First-principles data

## AgCdZr in Pnma, No. 62
r²SCAN results
calculated density: 8.58 g cm⁻³
cohesive energy: 3.28 eV per atom
electronic DOS g(EF): 0.527 per eV per atom

## CsSi18Te18Zr18 in I4/mmm, No. 139
r²SCAN+rVV10 results
calculated density: 5.03 g cm⁻³
ΔE vs. competing phases: 32 meV atom⁻¹
cohesive energy: 5.27 eV per atom
electronic DOS g(EF): 0.27 per eV per atom

## GeNiO3 in R-3, No. 148
r²SCAN+U results
calculated density: 6.18 g cm⁻³
ΔE vs. competing phases: 25 meV atom⁻¹

## AsInRb in P21/c, No. 14
r²SCAN+rVV10 results
calculated density: 4.68 g cm⁻³
ΔE vs. competing phases: 78 meV atom⁻¹
cohesive energy: 2.66 eV per atom

## AgAu2Se4Ta in P-42m, No. 111
r²SCAN+rVV10 results
calculated density: 7.46 g cm⁻³
ΔE vs. competing phases: 90 meV atom⁻¹
cohesive energy: 4.08 eV per atom

## Mg4Cd10SnTe16 in I-42m
r²SCAN+rVV10 results
calculated density: 5.24 g cm⁻³
ΔE vs. competing phases: 43 meV atom⁻¹
cohesive energy: 2.64 eV per atom

## Li9Sr2Cu19 in P-3m1
r²SCAN+rVV10 results
calculated density: 4.90 g cm⁻³
ΔE vs. competing phases: 47 meV atom⁻¹
cohesive energy: 3.21 eV per atom
electronic DOS g(EF): 0.36 per eV per atom

## MgRhIn in F-43m
GGA-PBEsol results
calculated density: 6.69 g cm⁻³
ΔE vs. competing phases: 150 meV atom⁻¹
electronic DOS g(EF): 0.41 per eV per atom